Calculated properties

With DFT-r2SCAN, we obtain for a neutral Ti monovacancy (VTi) (6-fold site) in Ti$_3$AlN$_2$ (No. 194) (48-atom cell, chemical potentials of the pure elements) a defect formation energy of 3.63 eV. With DFT-HSE06, we obtain for a N-for-S substitution (NS) in luzonite Cu$_3$AsS$_4$ (1 out of 16) (remark: doubtful: it includes the strain energy of another functional's geometry) a substitution energy of 2.69 eV. Calculations on the (101) surface of Nb4ZnSi (P4/mcc) (5.9 Å film) with DFT-r2SCAN yield a surface energy of 2.43 J/m2. With r2SCAN+SOC, we obtain for the (10$\bar{1}$0) Pt$_2$Ag surface (No. 164) (11.9 Å thick layer) a density of states within about 0.2 eV of the Fermi level of 0.899 states/eV per atom. With DFT-PBEsol, we obtain for a neutral Zn monovacancy (VZn) (site 1 of 2) in MgIr$_4$Zn$_2$Ga (No. 123) (supercell size: 32 atoms) a density of states within about 0.4 eV of the Fermi level of 0.733 states/eV per atom. With DFT-r2SCAN, we obtain for the (1 0 0) CrRu$_3$ surface (No. 44) (5.3 Å thick layer) (remark: doubtful: a missing or small moment may come from starting with too little spin, or none) a distance between the film's outermost nuclei of 3.831 Å and a shortest distance between two atoms of 2.297 Å. With DFT-r2SCAN, we obtain for Hf$_4$SnC$_2$As (No. 187) (remark: doubtful: the average over energy may be far from the value at the Fermi level itself, and can even change the other way) a density of states within about 0.4 eV of the Fermi level of 0.301 states/eV per atom. With DFT-HSE06, we obtain for the (1 1 0) Ca$_2$PtAu surface (No. 123) (12.4 Å thick layer) (remark: doubtful) a density of states within about 0.2 eV of the Fermi level of 0.338 states/eV per atom. With DD-r2SCANH, we obtain for a Sc-for-Cu substitution (ScCu) in delafossite YCuO$_2$ (No. 166) (1 out of 7) a theoretical widest gap near the Fermi level of 2.068 eV and a theoretical gap between filled and empty levels of 1.913 eV. As measured, undoped YCuO2 (phase not stated) has an optical gap of 3.5 eV. Calculations on the (0 1 0) SrCuBiS$_3$ surface (No. 11) (7.9 Å thick layer) with DFT-PBEsol yield an ionization energy of 4.63 eV. Calculations on As substituting for Nb in A15 Nb3Al (Pm-3n) (1 in 24) with AM05 yield a density of states within about 0.4 eV of the Fermi level of 1.046 states/eV per atom. With r2SCAN-L, we obtain for MnPt2Ni5 (Pmmm) a density of states within about 0.4 eV of the Fermi level of 1.169 states/eV per atom, a spin polarisation near the Fermi level of -34.23 % and a largest spin moment on one atom of 3.461 μB.